ordered Ta2.5Nb0.5N5 (Amm2); DFT-r2SCAN; mass per unit volume: 9.232 g/cm3; mean nearest-neighbour distance: 1.995 angstrom; lattice constant a: 10.30 angstrom; unit-cell parameter b: 3.871 angstrom; unit-cell edge length c: 10.27 angstrom; average distance between Ta and its 6 nearest neighbours: 2.087 angstrom
BaHfPb2O6 (P4mm); DFT-HSE06; mass per unit volume: 9.189 g/cm3; mean nearest-neighbour distance: 2.209 angstrom; lattice constant a: 4.194 angstrom; unit-cell edge length c: 8.487 angstrom; mean radius of the first coordination shell around the hafnium site: 2.009 angstrom
AuAl (P63/mmc); DFT-r2SCAN; mass per unit volume: 10.14 g/cm3; mean nearest-neighbour distance: 2.644 angstrom; lattice constant a: 3.876 angstrom; unit-cell edge length c: 5.635 angstrom; average distance from the Al site to its 6 nearest neighbors: 2.644 angstrom; vs expt.: AuAl (distorted MnP (B31) type, P21/m): density 11 g/cm³ (X-ray density, Guinier X-ray diffraction)
ordered In0.5Ga0.5S0.25Te0.5Se0.25 (Pm); r²SCAN+D3(BJ); mass per unit volume: 5.192 g/cm3; mean nearest-neighbour distance: 2.521 angstrom; lattice constant a: 6.896 angstrom; unit-cell parameter b: 3.992 angstrom; unit-cell edge length c: 8.949 angstrom; lattice parameter β (conventional cell): 107.3 °